Simulation summary

According to DFT-r2SCAN, 2H-CuYO2 has a density of 5.00 g/cm³, a decomposition energy ΔEd (compound minus competing phases) of 20 meV per atom and a cohesive energy Ec of 6.02 eV atom⁻¹.
According to DFT-r2SCAN, ThBC (C2/m) has a density of 9.25 g/cm³, a decomposition energy ΔEd (compound minus competing phases) of 6 meV per atom, a cohesive energy Ec of 7.16 eV atom⁻¹ and an electronic density of states at the Fermi level N(EF) of 0.35 per eV per atom. When ThBC (P4122) is measured, the density is 9.47 g/cm³ (from unit cell).
According to DFT-r2SCAN, tetragonal Mn3CdS4 (I-42m) has a density of 3.77 g/cm³, a decomposition energy ΔEd (compound minus competing phases) of 10 meV per atom and a cohesive energy Ec of 3.85 eV atom⁻¹.
At the r2SCAN+U level, cubic VBaO3 shows a density of 6.42 g/cm³, a decomposition energy ΔEd (compound minus competing phases) of 88 meV per atom and an electronic density of states at the Fermi level N(EF) of 0.30 per eV per atom.